{"compound": "tungsten diselenide (WSe₂)", "system": "2D sheet, +1% in-plane biaxial strain", "method": "r2SCAN+rVV10", "harmonic mean of the directional hole effective masses [m_0]": 0.405, "ΔE vs. the undeformed cell [meV atom⁻¹]": 2.946, "avg. in-plane σ_2D (tension > 0) [N/m]": 1.517}